Computed values

GaSb2SeS3Cl in #11, Va_Cl defect
functional: r2SCAN+rVV10, against HSE06's band edges
defect's donor level, below the conduction-band bottom: 0.48 eV
defect's acceptor level, above the valence-band top: 1.59 eV
defect's deepest level, from the nearer band edge: 0.48 eV

Ag3InF6 in #132
functional: a fit to the RPA's screening (on r2SCAN's bands)
inverse range of the screening: 1.42 Å⁻¹

Zr3InN in #63
functional: r2SCAN
bulk modulus: 134 GPa

Pr7O8Te2 in #166
functional: r2SCAN+D4
density: 6.95 g/cm³
energy above competing phases: 93 meV/atom
states at Fermi level: 0.12 per eV per atom

Mg11V10O21 in #12
functional: r2SCAN
bulk modulus: 180 GPa

CuZr2N2S2 in #10, treated as non-magnetic
functional: r2SCAN
calculated band gap: 0.0 eV

Fe3Pd2Au in C2/m
functional: r2SCAN
energy of formation: 0.0 eV/atom

LiYbYWO6 in #4, (10-1) surface plane
functional: r2SCAN
ionization energy: 2.6 eV

Co2Cr3O12 in #148
functional: r2SCAN
volume: 13 Å³/atom

Mn11IrSe12 in #12
functional: r2SCANh
energy of formation: -0.9 eV/atom

BaCo2P4 in I4/mmm
functional: r2SCAN
energy of formation: -0.7 eV/atom

Cs3NbTeS3 in #6
functional: r2SCAN+rVV10
net moment: 0.0 μB/atom

ZnBe3O4 in #121
functional: r2SCAN
density: 4.08 g/cm³
cohesive energy: 5.57 eV/atom

HgPt4Te3 in #8
functional: r2SCAN
shear modulus: 16 GPa
Young's modulus: 43 GPa

Zr3GaC2Sb in #160
functional: PBEsol
energy of formation: -0.7 eV/atom

fluorite cadmium fluoride in #225
functional: r2SCAN
calculated band gap: 3.8 eV
experiment: band gap = 8.0 eV (cubic fluorite)

Ca2MgSn2S5 in #166
functional: r2SCAN
electronic permittivity by r2SCAN: 7.38

LaBN2 in Pnma
functional: r2SCAN
density: 5.85 g/cm³
cohesive energy: 6.36 eV/atom

ordered MgSn0.25Ge2.75Se6 in #146
functional: r2SCAN+rVV10
shear modulus: 19 GPa
Young's modulus: 49 GPa

Cu16SiB16S31 in #3
functional: r2SCAN
density: 4.06 g/cm³
energy above competing phases: 51 meV/atom
cohesive energy: 4.43 eV/atom

IrN3F3 in #19
functional: HSE06
calculated least direct gap: 3.83 eV

Nb4Mo10P7S14 in #150
functional: r2SCAN+rVV10
volume: 17 Å³/atom

Lu2SCl4 in #15
functional: HSE06
calculated least direct gap: 5.01 eV

LiAl7O2N6 in #164
functional: r2SCAN
calculated band gap: 2.1 eV

Er2ZrNi2 in #148
functional: r2SCAN
remark: 4f levels left out
calculated band gap: 0.0 eV

VBO4 in #14
functional: r2SCAN
shear modulus: 16 GPa
Young's modulus: 28 GPa

yttrium oxysulphide in #194
functional: r2SCAN
energy of formation: -3.5 eV/atom

V3Re2Os2Al in #139, (101) surface plane
functional: r2SCAN
surface energy: 3.4 J/m2

BiSc(BO3)2 in #148
functional: r2SCAN
shear modulus: 64 GPa
Young's modulus: 168 GPa

Pr5Pt2Bi in #140
functional: PBEsol
bulk modulus: 60 GPa

half-Heusler ScNiSb in F-43m
functional: r2SCAN+rVV10
density: 6.74 g/cm³
energy above competing phases: -240 meV/atom
cohesive energy: 4.97 eV/atom

titanium(IV) iodate in #2, (001) surface plane
functional: HSE06, as a correction to r2SCAN+rVV10
ionisation energy by HSE06: 8.61 eV
electron affinity by HSE06: 4.86 eV